Computed values

SiC in P63mc, 4H polytype, in shear on (0001) along [1-100], other stresses relaxed by r2SCAN (remark: this method missed its lab check) → ideal shear strength (ISS) taken as the first peak in true stress 34.4 GPa, theoretical shear strength normalised by the shear modulus 0.199
gallium(III) oxide (Ga₂O₃) in C2/m, isostructural with β-Ga2O3, a > c > b, 104° between a and c, shear plane (100), shear direction [001̄], remaining stresses relaxed by PBEsol (remark: the same calculation in r2SCAN missed its lab check) → ideal shear strength (ISS) taken as the first peak in true stress 14.1 GPa
lanthana (La₂O₃) in P3̄m1, A-type structure, in shear on (10-11) along [-12-10], other stresses relaxed by RPBE (remark: the same calculation in r2SCAN missed its lab check; the indices depend on the axes' setting, which may be turned 180° about c from the usual one) → ideal shear strength (ISS) taken as the first peak in true stress 3.87 GPa
Si in Fd-3m, ordered alloy with Pb on 1 of 16 Si sites, neutral Si15Pb cell of symmetry F-43m, in shear on (111) along [11-2], other stresses relaxed by RPBE (remark: not checked against measurements; earlier instabilities weren't tested) → ideal shear strength (ISS) taken as the first peak in true stress 6.30 GPa, engineering shear strain at peak shear stress 28 %, relative change in theoretical shear strength compared with the undoped material -19.3 %
CdTe in F-43m, in shear on (111) along [11-2], other stresses relaxed by r2SCAN (remark: this method missed its lab check; another distortion may set in much earlier) → ideal shear strength (ISS) taken as the first peak in true stress 2.08 GPa, theoretical shear strength normalised by the shear modulus 0.198
gallium arsenide (GaAs) in F4̄3m, fully relaxed (001)[100] shear deformation by PBEsol (remark: the same calculation in r2SCAN missed its lab check) → ideal shear strength (ISS) taken as the first peak in true stress 10.1 GPa
zirconium diboride (ZrB₂) in P6/mmm, AlB₂ prototype, fully relaxed shear in the (0001)[21̄1̄0] slip system by PBEsol (remark: the same calculation in r2SCAN missed its lab check; in r2SCAN an instability sets in before the peak) → ideal shear strength (ISS) taken as the first peak in true stress 44.1 GPa
NiAl in Pm-3m, under a constant hydrostatic pressure of 8 GPa, in shear on (110) along [001], other stresses relaxed, stress and strain counted from the hydrostatic state by PBEsol (remark: not checked against measurements; in r2SCAN an instability sets in before the peak) → ideal shear strength (ISS) taken as the first peak in true stress 19.9 GPa, engineering shear strain at peak shear stress 24.5 %
gallium nitride (GaN) in P6₃mc, wurtzite-type, sheared along [21̄1̄0] on (0001) with the remaining stresses relaxed to zero by PBEsol (remark: the same calculation in r2SCAN missed its lab check) → ideal shear strength (ISS) taken as the first peak in true stress 17.9 GPa
rhodium metal (Rh) in Fm3̄m, relaxed shear on the (111) plane in the [112̄] direction at a fixed hydrostatic pressure of −2 GPa, stress and strain measured from equilibrium at that pressure by r2SCAN (remark: not checked against measurements) → ideal shear strength (ISS) taken as the first peak in true stress 12.1 GPa, engineering shear strain at peak shear stress 14 %
silica (SiO₂) in P3₁21, alpha-quartz form, pure shear stress on (011̄1) along [21̄1̄0], cell otherwise relaxed by RPBE (remark: the same calculation in r2SCAN missed its lab check; the indices depend on the axes' setting, which may be turned 180° about c from the usual one) → ideal shear strength (ISS) taken as the first peak in true stress 14.6 GPa
Ir in Fm-3m, under a constant hydrostatic tension of 2 GPa, in shear on (111) along [11-2], other stresses relaxed, stress and strain counted from the hydrostatic state by r2SCAN (remark: not checked against measurements; in r2SCAN an instability sets in before the peak) → ideal shear strength (ISS) taken as the first peak in true stress 19.7 GPa, engineering shear strain at peak shear stress 15 %
Al2O3 in R-3c, corundum-type structure, in shear on (01-12) along [0-111], other stresses relaxed by HSE06 on r²SCAN geometries (remark: the same calculation in r2SCAN missed its lab check) → estimated ideal shear strength (ISS) at the peak strain from r2SCAN 29.9 GPa
TiN in Fm-3m, in shear on (110) along [001], other stresses relaxed by r2SCAN (remark: this method missed its lab check; in r2SCAN an instability sets in before the peak) → ideal shear strength (ISS) taken as the first peak in true stress 63.2 GPa, theoretical shear strength normalised by the shear modulus 0.343
STO (SrTiO₃) in Pm3̄m, cubic perovskite-type, shear loading on the (001)[110] system, other σ_ij = 0 by r2SCAN (remark: this method missed its lab check; in r2SCAN the structure is unstable, or nearly so, even before it's strained; earlier instabilities weren't tested) → ideal shear strength (ISS) taken as the first peak in true stress 32.7 GPa
TiSi2 in Fddd, C54 structure, axes b < a < c, in shear on (001) along [100], other stresses relaxed by RPBE (remark: the same calculation in r2SCAN missed its lab check) → ideal shear strength (ISS) taken as the first peak in true stress 14.0 GPa
WSi2 in I4/mmm, C11b structure, under a constant hydrostatic pressure of 8 GPa, in shear on (110) along [1-11], other stresses relaxed, stress and strain counted from the hydrostatic state by RPBE (remark: not checked against measurements) → ideal shear strength (ISS) taken as the first peak in true stress 29.3 GPa, engineering shear strain at peak shear stress 24.5 %
Mo in Im-3m, in shear on (110) along [1-11], other stresses relaxed by PBEsol (remark: the same calculation in r2SCAN missed its lab check) → ideal shear strength (ISS) taken as the first peak in true stress 16.6 GPa
tantalum (Ta) in Im3̄m, fully relaxed (112)[111̄] shear deformation by PBEsol (remark: the same calculation in r2SCAN missed its lab check; the functionals may not fail in the same way) → ideal shear strength (ISS) taken as the first peak in true stress 14.8 GPa
AlN in P63mc, wurtzite structure, in shear on (10-10) along [0001], other stresses relaxed by PBEsol (remark: the same calculation in r2SCAN missed its lab check; in r2SCAN an instability sets in before the peak) → ideal shear strength (ISS) taken as the first peak in true stress 25.8 GPa
Au in Fm-3m, in shear on (001) along [110], other stresses relaxed by RPBE (remark: the same calculation in r2SCAN missed its lab check; in r2SCAN an instability sets in before the peak) → ideal shear strength (ISS) taken as the first peak in true stress 1.55 GPa
magnesium oxide (MgO) in Fm3̄m, fully relaxed (001)[110] shear deformation by r2SCAN (remark: this method missed its lab check) → ideal shear strength (ISS) taken as the first peak in true stress 25.6 GPa, theoretical shear strength normalised by the shear modulus 0.161
Si3N4 in P63/m, β-Si3N4-type structure, in shear on (10-10) along [-12-10], other stresses relaxed by HSE06 on r²SCAN geometries (remark: the same calculation in r2SCAN missed its lab check) → estimated ideal shear strength (ISS) at the peak strain from r2SCAN 28.1 GPa
ruthenium aluminide (RuAl) in Pm3̄m, fully relaxed (110)[11̄0] shear deformation by r2SCAN (remark: this method missed its lab check) → ideal shear strength (ISS) taken as the first peak in true stress 20.1 GPa, theoretical shear strength normalised by the shear modulus 0.218